Simulation summary

Au1 Se3 Sr1 Y1 (space group Pnma, orthorhombic), vacant Y site (Va_Y), under the most favorable growth conditions for the defect by r2SCAN+rVV10 with HSE06 band edges -> formation energy with the Fermi level at midgap -0.14 eV
Cd3 Mg1 S4 (space group P-43m, cubic), antisite Mg on the Cd sublattice (Mg_Cd), under the most favorable growth conditions for the defect by r2SCAN+rVV10 with HSE06 band edges -> formation energy with the Fermi level at midgap 0.07 eV
Ca1 In2 S4 (space group Cccm, orthorhombic), Ni atom occupying an In lattice site (Ni_In), under the most favorable growth conditions for the defect by r2SCAN with HSE06 band edges -> formation energy with the Fermi level at midgap 0.82 eV
Mg2 S1 Te1 (space group P3m1, trigonal), F atom occupying a Te lattice site (F_Te), under the most favorable growth conditions for the defect by r2SCAN+rVV10 with HSE06 band edges -> formation energy with the Fermi level at midgap 0.28 eV
pyrochlore La₂Zr₂O₇, Ce atom occupying a La lattice site (Ce_La), under the most favorable growth conditions for the defect by r2SCAN with HSE06 band edges -> formation energy with the Fermi level at midgap 0.00 eV
In2 Se6 Zn3 (space group R3, rhombohedral), antisite Se on the In sublattice (Se_In), Wyckoff 3a (0, 0, 0.16), at the chemical potential limit that most favors the defect by r2SCAN+rVV10 with HSE06 band edges -> formation energy with the Fermi level at midgap 1.73 eV
Ga1 In3 O6 (space group R-3, rhombohedral), Mg atom occupying a Ga lattice site (Mg_Ga), Wyckoff 3a (0, 0, 0), at the chemical potential limit that most favors the defect by r2SCAN with HSE06 band edges -> formation energy with the Fermi level at midgap 1.58 eV
H6 Na1 Ru1 Y1 (space group F-43m, cubic), Mg atom occupying an Y lattice site (Mg_Y), under the most favorable growth conditions for the defect by r2SCAN with HSE06 band edges (remark: further charges may be stable) -> formation energy with the Fermi level at midgap 2.62 eV